Simulation summary

compound & space group & case & theory & remark & result \\
\hline
the reaction 13/2 CoSi(s) + Co(CO)3(NO)(g) → 15/4 Co2Si(s) + 1/4 Si3N4(s) + 2 SiO2(s) + 3 C(s) & - & - & optB88-vdW//rev-vdW-DF2 & this method missed its lab check, putting depositions too far uphill & electronic energy change of the reaction, ΔE -12.88 eV; Gibbs free energy of reaction at 200 °C and 1 bar partial pressure of each gas -11.16 eV; Gibbs free energy of reaction at 300 °C and 1 bar partial pressure of each gas -10.83 eV; Gibbs free energy of reaction at 400 °C and 1 bar partial pressure of each gas -10.49 eV \\
reaction Ru(PhEt)(chd)* → Ru(chd)* + PhEt* on Ru(0001) precovered with 5.0 O per nm² & - & 1.59 nm² cell, PhEt: ethylbenzene, chd: 1,3-cyclohexadiene & harmonic transition-state theory on rev-vdW-DF2 & this method missed its lab check on clean surfaces' barriers; any barrier to entering the layer is left out; DFT didn't follow the whole path; the saddle is mainly another motion than the bond's breaking; may be too fast, as any rise to the separated fragments isn't counted & log₁₀ of the reaction probability per gas-surface collision at 300 °C, without blocking by the layer 0.0 \\
amorphous Si$_{3}$N$_{4}$ film surface with NH$_{2}$ and NH site densities of 4.3 and 4.3 nm⁻², respectively & - & 1,3-diisopropylimidazol-2-ylidene adsorbed, 2.33 nm² supercell & optB88-vdW//r²SCAN+rVV10 & not checked against measurements; one patch of a glass that a learned potential made; the slab has a lower form & molecular adsorption energy, E(surface + molecule) − E(surface) − E(molecule) -1.28 eV \\
Ba$_{2}$Bi$_{3}$ & Immm, #71 & r²SCAN geometry, a < b < c setting & PBEsol & without dispersion, so weakly bound layers or chains may lie too far apart & specific Sharvin conductance, (111) plane 0.291 ×10¹⁵ S/m² \\
amorphous InGaZnO_x (In/Ga/Zn molar ratio 1/1/4) & - & O atom (bonded to 1 Ga and 3 Zn; 3.44 Å from the defect) at an O vacancy (charge 0; the missing O was bonded to 4 Zn; nearest metals Zn at 1.7 Å, Zn at 1.9 Å, Zn at 1.9 Å, Zn at 3.0 Å and In at 3.4 Å) & r2SCAN & such values missed their lab check; a learned potential made the glass & ¹⁷O quadrupolar coupling constant C_Q 3.37 MHz; EFG asymmetry parameter η 0.44 \\
reactant complex of the gas-phase reaction C6H5NH2 + Si(OH)3(Si(OH)3) → SiH(OH)3 + Si(OH)3(NHC6H5) & - & singlet; second reactant: a molecular model of an oxygen vacancy, which is an Si-Si bond; surface modeled: silica & PBE0-D3(BJ)//ωB97X-D3(BJ) & not checked against measurements & enthalpy change from the free reactants at 298 K -45.7 kJ mol⁻¹ \\
La$_{3}$Pt$_{3}$Bi$_{4}$ & I$\bar{4}$3d, #220 & DFT-r2SCAN optimised crystal structure & r²SCAN+SOC + Boltzmann transport with a constant mean free path & the same calculation in r2SCAN missed its lab check; without dispersion, so weakly bound layers or chains may lie too far apart & 295 K ordinary Hall coeff. (low field, − for electrons, + for holes) 2.36 ×10⁻¹⁰ m³/C \\
alpha-quartz SiO2 & P3221 & C on Si's site next to interstitial Li, charge -1, C1 symmetry, local vibrational mode: the 3rd highest of 3, in a phonon gap & r2SCAN & its lab check passed, but had no case like this & ¹²C→¹³C isotope shift of the harmonic frequency for the defect's C atom -10.1 cm^-1; harmonic wavenumber shift Δν for ¹⁸O-for-¹⁶O substitution at one oxygen atom 1.35 Å from the defect's carbon -19.9 cm^-1 \\